Calculated properties

[r2SCAN] diamond cubic Si, interstitial carbon complexed with boron at a substitutional site, q = -1 (remark: such values missed their lab check; one k-point can split like atoms by about 0.3 eV; the frozen core may make Si's shifts 10 to 20% too large): initial-state Si 2p core-level binding-energy shift relative to the perfect crystal, averaged over 4 atoms 4.0 Å from the defect center = -0.31 eV